{"formula": "amorphous In-Ga-Zn-O (In:Ga:Zn = 3:1:1)", "case": "O atom (bonded to 2 In, 1 Ga and 1 Zn at 1.91 to 2.21 Å), quenched sample no. 5, free of defects", "xc": "HSE06 on r2SCAN geometries", "remark": "such values missed their lab check; a learned potential made the glass", "nuclear quadrupole coupling constant C_Q of ¹⁷O [MHz]": 3.22}
{"formula": "bare Ru(0001)", "case": "band of the skeletal bend at CH bonded to two C and N (mixed with the rock of CH3 bonded to C; the 2nd highest in wavenumber of 3 such; one mode per cell) at the reacting site after the step SiH3(NiPr2) → SiH3* + NiPr2*, 1.0 nm² cell", "xc": "r2SCAN+rVV10", "remark": "the product may have lower forms", "band composition (share of the assigned motion) [%]": 64}
{"formula": "amorphous In-Ga-Zn-O (In:Ga:Zn = 3:2:1)", "case": "12 non-hydroxyl O atoms (those within 4 Å of the defect) at interstitial H (charge -1; as a hydroxyl; nearest metals Ga at 2.4 Å, Ga at 2.5 Å, In at 2.6 Å, In at 2.9 Å and Ga at 3.3 Å)", "xc": "r²SCAN", "remark": "not checked against measurements; a learned potential made the glass; metals trap two of the electrons, and in HSE06 such forms are almost never as stable as charge +1; without the cell's charged background, about 0.2 eV higher per unit of positive charge", "mean initial-state ΔEB(O 1s) relative to the same atoms with no defect [eV]": 0.16}
{"formula": "Si diffusion in bulk Ir", "xc": "RPBE", "remark": "the same calculation in r2SCAN missed its lab check", "energy of Si in the substitutional position above its ground-state configuration there [eV]": 0.00, "relative energy of the substitutional Si–vacancy pair on Ir sites, referenced to the most stable Si state there [eV]": 1.41}
{"formula": "fivefold site of ScF₃(100)", "case": "ligand transfer F* + SiCl3(CH3) → Cl* + SiFCl2(CH3), which hands Cl to a top Sc atom (originally bonded to 5 F), 1.62 nm² slab cell", "xc": "r2SCAN+rVV10", "d(Cl–Sc) of the new bond in the product [Å]": 2.66}
{"formula": "AlF3", "case": "recoiling F atom, α-AlF3 structure, bonded to 2 Al, 176-atom cell at 0 K, kicked about 3° off the line of one of its bonds, towards that neighbour, 3° from pointing at a bonded neighbour, 124° from the c axis, on a line that passes 0.1 Å from the Al atom 1.8 Å ahead", "xc": "r2SCAN molecular dynamics", "max. PKA displacement (E_PKA = 11.9 eV) [Å]": 0.67, "max. PKA displacement (E_PKA = 17.2 eV) [Å]": 0.75, "max. PKA displacement (E_PKA = 24.8 eV) [Å]": 0.82, "max. PKA displacement (E_PKA = 29.7 eV) [Å]": 0.86, "max. PKA displacement (E_PKA = 35.7 eV) [Å]": 0.90, "max. PKA displacement (E_PKA = 42.8 eV) [Å]": 0.94}
{"formula": "zircon-type hafnium silicate", "case": "substitutional bismuth impurity at the hafnium site, charge -1, atom: Si with 4 O at 1.61 to 1.63 Å, 3.0 Å from the defect", "xc": "r2SCAN ΔSCF", "remark": "such values missed their lab check; the frozen core may make Si's shifts 10 to 20% too large", "Si 2p core-level shift relative to the perfect crystal [eV]": -0.49, "initial-state component of the silicon 2p XPS chemical shift, referenced to the defect-free host [eV]": -0.47, "final-state relaxation contribution to the Si 2p BE shift from the perfect-lattice value [eV]": -0.02}
{"formula": "the gas-phase reaction LaCp2(OtBu) → LaCp2 + OtBu", "xc": "PBE0-D3(BJ)", "remark": "not checked against measurements", "reaction entropy change at 298 K, 1 bar [J/(mol K)]": 175}
{"formula": "polar orthorhombic (Pca21) Hf0.5Zr0.5O2 with Sc on 12.5% of the cation sites and Mo on 6.25% of the cation sites", "case": "stress-free, one quasi-random Hf13Zr13Sc4Mo2O64 cell", "xc": "PBEsol", "remark": "not checked against measurements", "B_VRH [GPa]": 183, "shear modulus (Voigt–Reuss–Hill average) [GPa]": 96}
{"formula": "HZO", "sg": "Pc, No. 7", "case": "silicon–vacancy complex (Si(Hf)–V(Hf)), polar orthorhombic phase, Hf and Zr in alternate (001) planes, charge -4, C1 symmetry, atom: the defect's Si, with 4 O and 1 Zr as neighbours", "xc": "r²SCAN", "largest eigenvalue of the on-site force-constant matrix (all other atoms held fixed) [eV/Å²]": 59.4, "on-site IFC (intermediate axis, other atoms fixed) [eV/Å²]": 37.6, "minimum principal value of the onsite force-constant tensor Φii (all other atoms clamped) [eV/Å²]": 25.2}
{"formula": "Ni_1 on Mo(100)", "xc": "PBEsol", "closest Mo separation at the energetically most favourable adsorption site [Å]": 2.46, "adatom height at the lowest-energy site, relative to the outermost atom of the clean surface [Å]": 1.01, "net Bader charge at the lowest-energy adsorption site [e]": -0.61, "adatom local spin magnetic moment, magnitude, by Hirshfeld analysis at the energetically most favourable site [Bohr magnetons]": 0.00}
{"formula": "(101) surface of α-cristobalite SiO₂ with 4.9 Q³ silanols per nm²", "case": "reaction O-SiH2(NEt2)* + H2O2 → O-SiH2(OOH)* + HNEt2 (co-reactant's ligand exchange; following O-H* + SiH2(NEt2)2 → O-SiH2(NEt2)* + HNEt2; the grafted Si is bonded to one O of the surface), A_cell = 1.63 nm²", "xc": "RPBE//r2SCAN+rVV10", "remark": "not checked against measurements; other bonds change too", "net energy change from isolated reactants to isolated products [eV]": -0.60, "pre-desorption reaction energy E_rxn (vs. separated reactants) [eV]": -0.66, "E_des of the gas-phase product [eV]": 0.06}
{"formula": "monoclinic hafnium oxide", "case": "carbon–niobium complex (C(O)–Nb(Hf)), charge 0, spin 1/2, on the O site with 4 Hf at a mean 2.20 Å, about C1 symmetry, nucleus: Nb with 6 O at 1.95 to 2.30 Å and 1 C at 2.00 Å, part of the defect, 2.0 Å from the atom with the most spin", "xc": "HSE06", "remark": "transition-metal guests' couplings missed their lab check; this charge is never the stable one", "principal component of A(⁹³Nb) with the smallest absolute value [MHz]": -24.3, "⁹³Nb principal hyperfine coupling constant of intermediate magnitude [MHz]": -39.7, "largest-magnitude ⁹³Nb A-tensor eigenvalue [MHz]": -43.7, "core contribution to the ⁹³Nb Fermi contact term [MHz]": 1.20}
{"formula": "Pd₂Al₃", "sg": "P3̄m1, No. 164", "case": "freestanding nanowire (growth direction [101̄0], diameter 0.74 nm), modeled as a periodic Al₁₂Pd₈ cell of 20 atoms", "xc": "PBEsol on rescaled r2SCAN geometries", "remark": "partly reconstructed from the ideal cut; a lower structure may have been missed", "Fermi-level DOS per atom [states/(eV atom)]": 0.518}
{"formula": "gallium vacancy near the interface of SiO₂ with the (11̄00) surface of GaN", "case": "6.3 Å deep in GaN, measured from interface 1, 4-fold coordinated by N", "xc": "HSE06", "remark": "one site in one model; the defect moves or rebonds away from this site; this method missed its lab check; includes rebonding", "total mass-weighted displacement, +3/0 [amu^½ Å]": 12.3}
{"formula": "CH₂C(O)CHC(CH)O(ads) on Rh(100)", "xc": "rev-vdW-DF2", "remark": "this method missed its lab check", "energy of formation from CH₄(g), H₂O(g) and H₂(g) [eV]": 4.66}
{"formula": "Ni substitution for Cu at the (112)[11̄0] symmetric tilt GB in CuAl₂ (θ phase)", "case": "replacing the least crowded copper atom, one solute atom for every 0.83 nm²", "xc": "r²SCAN", "remark": "not checked against measurements", "solute segregation energy, referenced to a substitutional site in bulk CuAl₂ (negative values favour segregation) [eV]": 0.10}
{"formula": "h-boron nitride", "case": "carbon–vacancy complex (C(B)–V(N)), at the measured lattice, charge +1, Cs symmetry, atom: the defect's C, with 2 N as neighbours", "xc": "r²SCAN", "largest eigenvalue of the on-site force-constant matrix (all other atoms held fixed) [eV/Å²]": 62.9, "on-site IFC (intermediate axis, other atoms fixed) [eV/Å²]": 32.4, "minimum principal value of the onsite force-constant tensor Φii (all other atoms clamped) [eV/Å²]": 4.74}
{"formula": "amorphous In-Ga-Zn-O (In:Ga:Zn = 1:4:1)", "case": "O atom (bonded to 1 In and 2 Ga; 3.15 Å from the defect) at an O vacancy holding two H (charge +2; as one H on metal and a hydroxyl; the missing O was bonded to 2 Ga and 1 Zn; nearest metals Ga at 1.8 Å, Ga at 1.9 Å, Zn at 2.6 Å, Ga at 2.9 Å and Ga at 3.7 Å)", "xc": "r²SCAN", "remark": "not checked against measurements; a learned potential made the glass; without the cell's charged background, about 0.2 eV higher per unit of positive charge; with the core hole its sign may differ", "ΔEB(O 1s, initial state) with respect to the pristine-film O average [eV]": 0.39, "defect-induced initial-state shift in the O 1s binding energy of the same atom [eV]": 0.14}
{"formula": "the aqueous cleavage of the Si-O bond of SiF3-OTi(OH)3 (a cluster model of a silicate of Ti) by F⁻", "case": "3 further explicit waters, etchant at 1 mol/L, an alternative to the lowest path found, associative path", "xc": "PBE0-D3(BJ)/SMD//B3LYP-D4", "remark": "this method missed its lab check; the metal has fewer neighbors than in many solids, so may react far more easily than its film; the metal may hold too few waters; forms with a further bridge, which can be much lower, were left out", "Gibbs energy of activation at 25 °C taken as the largest increase from the reactants or any preceding minimum [kJ/mol]": 58.4}
{"formula": "bixbyite indium oxide", "case": "nitrogen–vacancy complex (N(O)–V(In)), In site with O coordination number 6 and average bond distance 2.19 Å, supercell moment 1 μB for charge +3, 0 μB for charge +2", "xc": "DD-r2SCAN", "remark": "it has rearranged away from the named sites; one charge is never the lowest (negative U); the same atoms are lower as another defect", "offset ΔQ of the potential energy curve minima for charge states +3 and +2 [amu^½ Å]": 3.04, "largest atomic displacement between the +3 and +2 charge states [Å]": 0.17}
{"formula": "aqueous Si–Ge oxidation reaction between H₂O₂ and the SiH₂(GeH₃)–GeH₃ molecular cluster model of SiGe", "case": "2 more waters included explicitly, 1 mol dm⁻³ etchant, oxidation proceeds stepwise", "xc": "r2SCAN-D4/SMD//B3LYP-D4", "remark": "this method missed its lab check; ωB97M-V's barriers for Ge and SiGe are far above those from measured etch rates", "Gibbs energy of activation at 25 °C taken as the largest increase from the reactants or any preceding minimum [kJ/mol]": 101.8, "common logarithm of the transition-state theory (TST) rate per bond per second in 1 molar etchant at 25 °C": -5.0}
{"formula": "gas-phase reaction Ir(Me-amd)3 → Ir(Me-amd)2 + Me-amd", "case": "Me-amd: N,N'-dimethylacetamidinato", "xc": "a collision-limit estimate on PBE0-D3(BJ)", "remark": "not checked against measurements", "upper-bound log10 k(p→∞) at 400 °C, with k in s⁻¹": -0.1}
{"formula": "clean Pt(111)", "case": "ordered monolayer of the carboxylic acid C19H38O2 (R-COOH → RCOO* + ½ H2, R = octadecyl)", "xc": "rev-vdW-DF2", "remark": "this kind of calculation missed its lab check", "molecular areal density of lowest energy per molecule (candidates 3.75, 4.28 and 5) [molecules/nm²]": 4.28}
{"formula": "gaseous HNO", "case": "name: nitroxyl", "xc": "binary-encounter-Bethe (BEB) theory on G0W0 levels//ωB97X-D3(BJ)", "remark": "not checked against measurements", "electron kinetic energy at the ionisation cross-section peak (E_peak) [eV]": 94}
{"formula": "a 2-atom Bi cluster on bare RuAl(110)", "case": "lowest form found, unreacted with the surface", "xc": "PBEsol", "remark": "the same calculation in r2SCAN+rVV10 missed its lab check", "Eb/n relative to isolated adatoms (positive = attractive) [eV]": 0.05, "energy to remove one atom from the cluster as an isolated adatom [eV]": 0.10, "Eb = (E_slab + n E_atom − E_cluster/slab)/n [eV]": 4.25}
{"formula": "beta-Ga2O3", "sg": "C2/m", "case": "Bi on Ga's site, charge +1, spin 1/2, on the Ga site with 6 O at a mean 2.00 Å, about Cs symmetry, nucleus: O with 3 Ga at 1.89 to 2.12 Å and 1 Bi at 2.25 Å, 2.25 Å from the atom with the most spin, mean of 2 alike", "xc": "r2SCAN on HSE06 geometries", "nuclear quadrupole coupling constant of ¹⁷O [MHz]": -1.95, "atomic spin population (Voronoi partitioning) [electrons]": 0.090}
{"formula": "4H-silicon carbide", "case": "gallium–hydrogen complex (Ga(Si)–Hᵢ), 4H polytype, charge 0, on the Si site with 4 C at 1.89 to 1.90 Å, atom: C with 1 H at 1.10 Å and 3 Si at 1.87 to 1.89 Å, 1.1 Å from the defect", "xc": "r2SCAN ΔSCF", "remark": "such values missed their lab check; it made C-H's shift too negative", "C 1s core-level shift relative to the same site in the perfect crystal [eV]": 0.56, "C 1s XPS chemical shift vs. the mean of all carbon sites in the defect-free crystal [eV]": 0.59}
{"formula": "monoclinic-phase HfO₂(010) between two Pt(111) electrodes", "case": "O atom (bonded to 3 Hf at 1.98 to 2.17 Å; 3.7 Å from the defect's centre; 4.4 Å into the monoclinic HfO2(010) from the electrode's outer plane) at C on O's site (1.3 Å outside the electrode's outer plane) in a stack", "xc": "PBEsol ΔSCF on r2SCAN geometries", "remark": "atoms' shifts narrowly missed their lab check; one small model of the interface; atoms move off their sites; the shift's zero is unsure by a few tenths of an eV", "O 1s core-level shift relative to the mean binding energy 3 to 5.5 Å from the metal in defect-free monoclinic HfO₂(010) [eV]": -0.04, "initial-state O 1s binding-energy shift with respect to the mean peak position 3–5.5 Å from the metal in monoclinic HfO₂(010) without the defect [eV]": -0.05, "final-state contribution to the O 1s core-level shift relative to the average line 3 to 5.5 Å from the metal in defect-free monoclinic HfO₂(010) [eV]": 0.01}
{"formula": "amorphous oxide of In and Ga in the atomic ratio 2:1", "case": "In atom (bonded to 5 O at 2.06 to 2.47 Å), quenched sample no. 3, free of defects", "xc": "r²SCAN", "remark": "such values missed their lab check, which had only other elements; a learned potential made the glass", "¹¹⁵In quadrupole coupling C_Q (eQV_zz/h) [MHz]": 341, "asymmetry parameter of the nuclear quadrupole interaction": 0.70}
{"formula": "Al₂SbAs", "sg": "P4̄m2, No. 115", "case": "substitutional barium impurity at the aluminum site, ordered structure, atoms exchanged with the bulk elements", "xc": "HSE06", "remark": "not checked against measurements", "midgap formation energy [eV]": 1.31, "equilibrium charge state for a mid-gap Fermi level [e]": -1, "defect formation energy at the valence band maximum (q = +1) [eV]": 1.31, "defect formation energy at the valence band maximum (q = 0) [eV]": 1.41, "defect formation energy at the valence band maximum (q = -1) [eV]": 1.98}
{"formula": "(001)-oriented tetragonal PbTiO₃ film (P4mm) sandwiched between shorted oxygen-terminated IrO₂(110) electrodes", "case": "11 cation planes thick, ending in PbO, rutile IrO2 strained to fit the film, single domain", "xc": "r2SCAN+rVV10", "remark": "not checked against measurements; an electrode reconstructed; an interface reacted", "out-of-plane electric field E_film (negative if opposed to the polarization P) [MV/cm]": -1.8}